Simulation summary

β-Sn2P2O7 [P-1]; r2SCAN meta-GGA; mean Bader charge on tin atoms: 1.53 e; mean Bader charge on phosphorus atoms: 3.88 e; mean Bader charge on oxygen atoms: -1.54 e
tetragonal Ir-Al compound IrAl3 [P42/mnm]; r2SCAN meta-GGA; mean Bader charge on iridium atoms: -5.10 e; mean Bader charge on aluminum atoms: 1.70 e
orthorhombic La-Ni-Cu-In compound LaNiCuIn5 [Imm2]; r2SCAN meta-GGA; mean Bader charge on lanthanum atoms: 1.49 e; mean Bader charge on nickel atoms: -0.64 e; mean Bader charge on copper atoms: -0.55 e; mean Bader charge on indium atoms: -0.06 e
tetragonal CuUAsN [P4/nmm]; r2SCAN meta-GGA; mean Bader charge on uranium atoms: 2.16 e; mean Bader charge on copper atoms: 0.17 e; mean Bader charge on arsenic atoms: -0.88 e; mean Bader charge on nitrogen atoms: -1.45 e